Simulation summary

Crystal & Symmetry & Case & Functional & Calculated energy gap [eV] \\
\hline
SnSiGe2 & P-4m2 & -0.75% (001) biaxial strain & PBE0 & 1.29 \\
ScAlN2 & P3m1 & -0.75% uniaxial deformation along [11-20] & PBEsol & 3.18 \\
CdZn3SeTe3 & Amm2 & - & HSE06 & 1.77 \\
BaCaAg4S4 & C2/m & - & PBEsol & 0.65 \\